Relaxed structures from a DFT study of Bi on As's site at the Ga core of the perfect 60° dislocation in GaAs (F-43m)

They can include metastable forms and reference structures, such as a clean host or a free molecule. Learned potentials proposed many of the starting structures, and made any amorphous part.

The defect in the dipole's cell (As287BiGa288), relaxed in r2SCAN:
576
Lattice="18.9511 -19.7375 -0.8986 22.6495 19.7375 0.508 0 0 16.0337" pbc="T T T"
Ga 25.231 -2.796 -0.133
As 22.973 -3.708 -0.014
Ga 18.331 -2.878 -0.002
Ga 23.185 -6.175 0.138
As 16.097 -3.754 0.086
As 20.647 -16.862 0.21
Ga 23.027 -16.03 0.206
As 23.19 -13.564 0.236
As 25.61 -10.286 0.232
Ga 20.927 -9.455 0.223
As 20.875 -6.992 0.164
As 27.979 -6.969 0.187
Ga 16.27 -6.193 0.223
As 30.402 -3.424 0.161
Ga 16.127 -16.034 0.268
As 16.277 -13.58 0.327
Ga 25.555 -12.775 0.251
Ga 18.581 -12.742 0.266
As 18.623 -10.286 0.266
Ga 27.968 -9.476 0.255
Ga 30.312 -5.993 0.277
Ga 14.073 -9.476 0.386
As 14.014 -7.055 0.39
Ga 11.643 -3.019 0.416
As 11.136 -0.645 0.381
As 11.789 -10.282 0.512
Ga 32.914 -2.738 0.476
Ga 9.475 -6.369 0.621
As 7.162 -7.048 0.725
As 9.47 -3.988 0.745
As 40.43 -0.436 0.664
As 33.51 -0.313 0.736
Ga 35.918 0.449 0.693
As 36.465 2.872 0.837
Ga 5.17 -2.857 0.876
Ga 1.2 0.441 1.048
Ga 32.152 3.988 1.008
Ga 34.452 7.052 0.961
As 5.708 -0.441 1.073
Ga 8.133 0.328 1.067
As 8.824 2.739 1.139
As 29.911 3.151 1.141
As 32.139 6.373 1.06
Ga 27.561 7.08 1.24
Ga 29.815 10.283 1.164
Ga 11.359 3.444 1.267
As 11.317 5.994 1.251
Ga 13.651 6.92 1.328
As 13.659 9.443 1.276
As 27.522 9.499 1.258
Ga 16.003 10.273 1.35
Ga 25.332 13.59 1.341
Ga 25.444 3.748 1.413
As 18.404 6.155 1.409
As 25.313 6.192 1.353
Ga 20.709 6.988 1.404
As 20.669 9.448 1.377
Ga 22.974 10.284 1.352
As 23.028 12.74 1.381
As 16.068 12.761 1.355
Ga 18.428 13.56 1.397
As 25.504 16.041 1.42
As 14.445 -0.545 1.545
As 16.251 2.835 1.463
As 23.207 2.87 1.507
Ga 18.552 3.689 1.492
As 18.629 16.023 1.458
Ga 21.002 16.865 1.466
As 21.355 -0.435 1.75
Ga 16.673 0.387 1.669
Ga 23.606 0.432 1.737
As 28.307 -0.331 1.783
As 19.516 -3.715 2.024
Bi 26.623 -3.658 2.049
Ga 21.789 -2.873 1.984
Ga 14.929 -2.93 2.071
Ga 29.145 -2.71 2.14
Ga 30.275 0.962 2.08
Ga 19.536 -16.029 2.222
Ga 22.033 -12.751 2.242
As 22.077 -10.291 2.23
Ga 24.404 -9.49 2.227
As 17.423 -7.013 2.228
As 24.368 -7.025 2.164
Ga 26.732 -6.329 2.201
Ga 19.7 -6.17 2.16
As 17.2 -16.885 2.259
As 19.704 -13.572 2.263
Ga 15.185 -12.727 2.346
As 29.122 -10.331 2.296
Ga 17.486 -9.459 2.277
As 31.486 -6.89 2.309
As 15.202 -10.293 2.375
Ga 12.871 -6.264 2.412
As 12.748 -3.852 2.399
Ga 10.641 -9.519 2.539
Ga 33.863 -6.117 2.455
As 34.026 -3.632 2.506
As 10.614 -7.121 2.598
Ga 36.458 -2.861 2.569
As 36.974 -0.429 2.686
Ga 39.354 0.421 2.677
Ga 6.074 -6.207 2.754
Ga 8.459 -3.097 2.791
Ga 32.577 0.736 2.785
As 6.157 -3.777 2.855
Ga 35.47 3.795 2.862
As 35.544 6.216 2.943
As 2.271 -0.415 3.046
As 33.18 3.092 2.979
As 9.045 -0.73 3.093
Ga 4.649 0.435 3.076
As 5.206 2.861 3.107
Ga 7.655 3.615 3.138
Ga 30.998 7.121 3.089
As 30.966 9.521 3.146
Ga 28.757 3.917 3.167
As 7.761 6.106 3.163
As 28.717 6.322 3.229
Ga 10.142 6.88 3.235
As 12.669 2.701 3.309
As 24.113 9.459 3.348
Ga 12.489 10.313 3.26
Ga 26.394 10.308 3.278
As 26.426 12.743 3.328
Ga 13.148 0.232 3.429
As 26.597 2.916 3.421
Ga 14.987 3.636 3.424
As 14.878 6.122 3.356
As 21.88 6.168 3.413
Ga 17.205 6.968 3.399
Ga 24.16 7.011 3.362
As 17.18 9.445 3.363
Ga 19.508 10.268 3.381
As 19.573 12.733 3.399
Ga 21.902 13.567 3.395
Ga 24.434 16.89 3.44
As 19.762 2.862 3.522
Ga 22.033 3.714 3.494
As 22.1 16.024 3.46
As 17.896 -0.444 3.721
Ga 20.154 0.415 3.717
Ga 27.046 0.497 3.728
As 24.803 -0.388 3.807
As 22.973 -3.708 4.044
Ga 18.33 -2.879 4.006
As 16.096 -3.755 4.093
As 20.647 -16.862 4.219
Ga 23.027 -16.03 4.216
As 23.19 -13.564 4.246
As 25.609 -10.287 4.242
Ga 20.926 -9.456 4.233
As 20.875 -6.993 4.173
As 27.98 -6.97 4.249
Ga 16.268 -6.194 4.232
Ga 23.184 -6.176 4.154
As 30.399 -3.427 4.236
Ga 25.236 -2.808 4.159
Ga 16.127 -16.034 4.278
As 16.277 -13.58 4.336
Ga 25.555 -12.775 4.263
Ga 18.581 -12.742 4.276
As 18.623 -10.286 4.277
Ga 27.967 -9.477 4.3
Ga 30.316 -6 4.285
Ga 14.07 -9.479 4.395
As 14.012 -7.058 4.399
Ga 11.643 -3.019 4.424
As 11.136 -0.645 4.388
As 11.786 -10.287 4.52
Ga 32.908 -2.736 4.521
Ga 9.475 -6.369 4.63
As 7.162 -7.048 4.734
As 40.428 -0.435 4.673
As 33.512 -0.311 4.746
Ga 35.919 0.45 4.702
As 9.469 -3.987 4.753
As 36.465 2.872 4.847
Ga 5.17 -2.857 4.884
Ga 32.141 3.972 5.014
Ga 34.446 7.045 4.969
As 5.708 -0.441 5.082
Ga 8.133 0.328 5.075
Ga 1.199 0.441 5.057
As 8.824 2.739 5.147
As 29.903 3.113 5.148
As 32.133 6.36 5.068
Ga 29.815 10.283 5.173
Ga 11.358 3.444 5.275
As 11.317 5.994 5.261
Ga 13.651 6.92 5.337
Ga 27.561 7.082 5.251
As 13.659 9.443 5.286
As 27.522 9.5 5.267
Ga 25.332 13.59 5.349
Ga 25.443 3.747 5.42
As 18.403 6.155 5.417
As 25.313 6.192 5.362
Ga 20.708 6.988 5.413
As 20.668 9.449 5.385
Ga 16.003 10.273 5.358
Ga 22.973 10.284 5.36
As 23.028 12.74 5.389
As 16.068 12.761 5.364
Ga 18.427 13.561 5.407
As 25.504 16.041 5.428
As 16.251 2.835 5.472
As 23.199 2.887 5.522
Ga 18.551 3.689 5.501
As 18.627 16.024 5.468
Ga 21 16.866 5.475
As 14.444 -0.545 5.554
Ga 16.671 0.387 5.678
As 21.357 -0.434 5.764
As 28.273 -0.354 5.786
Ga 23.602 0.457 5.759
As 19.495 -3.717 6.042
Ga 21.762 -2.88 6.009
As 26.602 -3.655 6.113
Ga 14.929 -2.931 6.079
Ga 28.952 -2.762 6.137
Ga 30.27 0.907 6.073
Ga 19.54 -16.023 6.231
As 22.094 -10.27 6.238
Ga 24.425 -9.46 6.234
As 17.42 -7.015 6.237
As 24.389 -6.981 6.174
Ga 19.697 -6.172 6.169
Ga 26.714 -6.142 6.202
As 17.203 -16.882 6.269
As 19.711 -13.565 6.272
Ga 22.041 -12.736 6.25
As 29.129 -10.343 6.318
Ga 17.483 -9.461 6.286
As 31.484 -6.89 6.324
Ga 15.182 -12.729 6.355
As 15.199 -10.295 6.384
Ga 12.87 -6.265 6.42
As 12.747 -3.853 6.407
Ga 10.64 -9.521 6.547
Ga 33.862 -6.122 6.467
As 34.036 -3.637 6.526
As 10.614 -7.123 6.606
Ga 36.465 -2.86 6.583
As 36.972 -0.428 6.697
Ga 39.355 0.423 6.687
Ga 6.074 -6.207 6.762
Ga 8.459 -3.096 6.799
Ga 32.574 0.734 6.791
As 6.157 -3.777 6.863
Ga 35.464 3.791 6.871
As 33.173 3.089 6.988
As 35.541 6.213 6.952
As 9.045 -0.73 7.101
As 2.272 -0.415 7.055
Ga 4.649 0.434 7.085
As 5.206 2.86 7.116
Ga 7.655 3.614 7.147
Ga 30.997 7.117 7.096
Ga 28.76 3.905 7.172
As 7.762 6.105 7.173
As 28.718 6.312 7.235
As 30.965 9.518 7.154
As 12.668 2.701 7.318
Ga 10.144 6.872 7.25
Ga 12.492 10.313 7.272
Ga 26.393 10.309 7.287
As 26.426 12.744 7.336
Ga 13.146 0.232 7.437
As 26.595 2.916 7.43
Ga 14.986 3.636 7.433
As 14.878 6.122 7.364
As 21.878 6.173 7.425
Ga 17.205 6.968 7.407
Ga 24.16 7.011 7.37
As 17.18 9.446 7.371
As 24.113 9.459 7.356
Ga 19.508 10.268 7.389
As 19.573 12.733 7.407
Ga 21.903 13.566 7.403
Ga 24.435 16.89 7.448
As 19.761 2.863 7.532
Ga 22.029 3.721 7.509
As 22.1 16.024 7.469
As 17.892 -0.443 7.731
Ga 20.151 0.415 7.724
Ga 27.038 0.499 7.737
As 24.817 -0.43 7.791
As 23.01 -3.706 8.031
Ga 18.32 -2.878 8.022
As 16.089 -3.756 8.105
Ga 25.319 -2.87 8.056
As 20.648 -16.86 8.227
Ga 23.028 -16.027 8.224
As 25.609 -10.278 8.25
Ga 20.929 -9.453 8.24
As 20.874 -6.992 8.181
As 27.961 -6.926 8.228
Ga 16.267 -6.195 8.24
Ga 23.179 -6.17 8.161
As 30.341 -3.435 8.21
Ga 16.125 -16.034 8.286
As 16.277 -13.58 8.344
As 23.192 -13.56 8.254
Ga 25.556 -12.77 8.27
Ga 18.582 -12.741 8.283
As 18.625 -10.285 8.284
Ga 27.956 -9.447 8.291
Ga 30.302 -5.993 8.293
Ga 14.069 -9.48 8.404
As 14.011 -7.059 8.407
Ga 11.641 -3.02 8.431
As 11.135 -0.645 8.397
As 11.785 -10.288 8.529
Ga 32.882 -2.736 8.513
Ga 9.474 -6.37 8.638
As 7.162 -7.049 8.742
As 40.431 -0.435 8.681
Ga 35.913 0.448 8.712
As 9.468 -3.988 8.76
As 33.499 -0.313 8.756
Ga 5.171 -2.857 8.893
As 36.462 2.871 8.855
Ga 32.138 3.972 9.024
Ga 34.445 7.044 8.978
As 5.709 -0.441 9.09
Ga 8.133 0.328 9.084
Ga 1.201 0.443 9.065
As 32.132 6.36 9.077
As 8.824 2.739 9.156
As 29.902 3.112 9.159
Ga 29.814 10.281 9.18
Ga 11.359 3.441 9.286
As 11.319 5.991 9.273
Ga 13.652 6.92 9.346
Ga 27.561 7.077 9.256
As 13.661 9.442 9.296
As 27.522 9.497 9.274
Ga 25.442 3.746 9.428
As 18.403 6.155 9.425
As 25.312 6.191 9.369
Ga 20.706 6.993 9.422
As 20.668 9.451 9.394
Ga 16.005 10.271 9.368
Ga 22.974 10.284 9.368
As 23.029 12.74 9.397
As 16.069 12.76 9.375
Ga 18.428 13.559 9.416
Ga 25.333 13.591 9.357
As 25.505 16.042 9.436
As 16.249 2.836 9.48
As 23.206 2.867 9.521
Ga 18.549 3.69 9.509
As 18.632 16.022 9.479
Ga 21.004 16.866 9.485
As 14.442 -0.545 9.562
Ga 16.668 0.388 9.686
Ga 23.614 0.426 9.749
As 21.359 -0.438 9.767
As 28.273 -0.356 9.793
As 19.512 -3.715 10.041
Ga 21.787 -2.88 10.003
As 26.608 -3.659 10.079
Ga 14.921 -2.931 10.088
Ga 28.951 -2.769 10.141
Ga 30.267 0.909 10.089
Ga 19.54 -16.022 10.239
As 22.095 -10.269 10.247
Ga 24.425 -9.454 10.243
As 17.42 -7.014 10.245
As 24.39 -6.977 10.18
Ga 19.697 -6.17 10.176
Ga 26.718 -6.14 10.207
As 17.204 -16.881 10.276
As 19.712 -13.564 10.28
Ga 22.042 -12.735 10.258
As 29.122 -10.324 10.313
Ga 17.485 -9.46 10.293
As 31.479 -6.887 10.328
Ga 15.183 -12.728 10.363
As 15.2 -10.294 10.392
Ga 12.869 -6.265 10.429
As 12.741 -3.853 10.416
Ga 33.857 -6.121 10.472
As 34.021 -3.635 10.523
Ga 10.639 -9.521 10.556
As 10.613 -7.123 10.615
Ga 36.459 -2.86 10.586
As 36.974 -0.429 10.702
Ga 39.357 0.423 10.693
Ga 6.074 -6.207 10.77
Ga 8.46 -3.097 10.808
Ga 32.571 0.733 10.807
As 6.158 -3.777 10.871
Ga 35.464 3.791 10.88
As 33.172 3.089 10.998
As 35.541 6.213 10.961
As 9.046 -0.73 11.11
As 2.273 -0.414 11.063
Ga 4.651 0.436 11.093
As 5.207 2.862 11.124
Ga 30.996 7.118 11.104
Ga 7.655 3.616 11.155
Ga 28.759 3.908 11.181
As 7.762 6.109 11.18
As 28.717 6.315 11.243
As 30.964 9.519 11.162
As 12.67 2.698 11.326
Ga 10.142 6.883 11.252
Ga 12.49 10.318 11.278
Ga 26.393 10.309 11.294
As 26.426 12.744 11.344
Ga 13.147 0.23 11.447
As 26.596 2.918 11.438
Ga 14.987 3.635 11.442
As 14.88 6.121 11.373
As 21.879 6.17 11.428
Ga 17.206 6.967 11.416
Ga 24.16 7.011 11.378
As 17.182 9.444 11.38
As 24.113 9.459 11.364
Ga 19.51 10.267 11.399
As 19.575 12.732 11.416
Ga 21.904 13.566 11.412
As 19.762 2.862 11.537
Ga 22.032 3.716 11.504
As 22.105 16.023 11.476
Ga 24.438 16.891 11.456
As 17.892 -0.443 11.735
Ga 20.151 0.414 11.727
Ga 27.037 0.501 11.74
As 24.816 -0.428 11.794
As 23.009 -3.705 12.035
Ga 18.32 -2.878 12.016
Ga 25.318 -2.869 12.017
As 16.089 -3.756 12.107
As 20.648 -16.859 12.235
Ga 23.028 -16.027 12.232
Ga 20.929 -9.453 12.249
As 20.874 -6.991 12.188
As 27.961 -6.924 12.236
Ga 16.267 -6.195 12.248
Ga 23.179 -6.169 12.165
As 30.343 -3.433 12.216
Ga 16.127 -16.034 12.293
As 23.192 -13.56 12.262
Ga 25.556 -12.77 12.278
Ga 18.582 -12.74 12.291
As 18.625 -10.285 12.292
As 25.609 -10.278 12.257
Ga 27.957 -9.446 12.297
Ga 30.303 -5.992 12.301
As 16.278 -13.58 12.352
Ga 14.07 -9.479 12.411
As 14.011 -7.058 12.415
Ga 11.641 -3.019 12.442
As 11.136 -0.645 12.407
As 11.786 -10.287 12.537
Ga 32.888 -2.735 12.521
Ga 9.475 -6.369 12.647
As 40.431 -0.434 12.688
Ga 35.921 0.448 12.718
As 7.162 -7.048 12.75
As 9.469 -3.988 12.77
As 33.511 -0.313 12.764
Ga 5.171 -2.857 12.901
As 36.464 2.871 12.863
Ga 32.139 3.974 13.033
Ga 34.446 7.045 12.986
As 5.709 -0.442 13.098
Ga 8.134 0.327 13.091
Ga 1.201 0.443 13.073
As 32.132 6.362 13.085
As 8.824 2.739 13.164
As 29.903 3.115 13.168
Ga 29.814 10.283 13.189
Ga 11.359 3.441 13.29
As 11.32 5.99 13.273
Ga 27.561 7.082 13.263
As 13.661 9.443 13.301
As 27.522 9.501 13.282
Ga 25.445 3.748 13.437
As 18.404 6.155 13.434
As 25.314 6.193 13.378
Ga 13.652 6.92 13.353
Ga 20.709 6.987 13.43
As 20.669 9.447 13.403
Ga 16.005 10.271 13.374
Ga 22.974 10.283 13.377
As 23.029 12.739 13.406
As 16.069 12.759 13.378
Ga 18.429 13.559 13.422
Ga 25.333 13.59 13.365
As 25.505 16.041 13.445
As 16.251 2.835 13.489
As 23.202 2.883 13.522
Ga 18.552 3.689 13.516
As 18.634 16.023 13.479
Ga 21.006 16.866 13.489
As 14.445 -0.545 13.571
Ga 16.672 0.387 13.694
Ga 23.604 0.453 13.739
As 21.357 -0.434 13.77
As 28.274 -0.349 13.798
As 19.496 -3.718 14.04
As 26.6 -3.654 14.044
Ga 21.762 -2.88 13.995
Ga 14.93 -2.93 14.097
Ga 28.949 -2.758 14.14
Ga 30.273 0.909 14.091
Ga 19.54 -16.023 14.248
As 24.389 -6.981 14.185
Ga 19.697 -6.171 14.184
Ga 26.713 -6.141 14.214
As 17.204 -16.882 14.284
As 19.712 -13.564 14.288
Ga 22.041 -12.736 14.267
As 22.094 -10.27 14.255
As 29.13 -10.343 14.308
Ga 17.484 -9.46 14.301
Ga 24.426 -9.46 14.253
As 17.42 -7.015 14.253
As 31.483 -6.888 14.334
Ga 15.183 -12.728 14.37
As 15.2 -10.294 14.4
Ga 12.871 -6.264 14.438
As 12.748 -3.852 14.424
Ga 33.863 -6.122 14.478
As 34.045 -3.638 14.519
Ga 10.641 -9.518 14.564
As 10.614 -7.121 14.623
Ga 36.471 -2.86 14.589
As 36.977 -0.428 14.711
Ga 39.358 0.423 14.702
Ga 6.074 -6.207 14.779
Ga 8.459 -3.097 14.817
Ga 32.575 0.734 14.811
As 6.158 -3.777 14.88
Ga 35.466 3.792 14.887
As 33.174 3.091 15.006
As 35.542 6.214 14.968
As 9.046 -0.73 15.118
As 2.272 -0.415 15.071
Ga 4.649 0.434 15.101
As 5.206 2.86 15.132
Ga 30.998 7.121 15.113
Ga 7.655 3.614 15.162
Ga 28.76 3.917 15.187
As 7.762 6.105 15.186
As 28.718 6.322 15.249
As 30.966 9.522 15.171
As 12.669 2.701 15.334
Ga 10.145 6.871 15.254
Ga 12.491 10.315 15.284
Ga 26.394 10.309 15.303
As 26.6 2.922 15.449
Ga 14.987 3.635 15.449
As 14.879 6.122 15.381
As 21.881 6.166 15.439
Ga 17.206 6.968 15.424
Ga 24.16 7.011 15.387
As 17.18 9.445 15.388
As 24.113 9.459 15.373
Ga 19.509 10.267 15.406
As 19.574 12.732 15.424
As 26.426 12.743 15.353
Ga 21.903 13.566 15.42
Ga 13.148 0.232 15.455
As 19.763 2.862 15.546
Ga 22.035 3.711 15.519
As 22.101 16.024 15.485
Ga 24.435 16.89 15.465
As 17.896 -0.444 15.745
Ga 20.153 0.415 15.734
As 24.805 -0.372 15.778
Ga 27.055 0.506 15.756
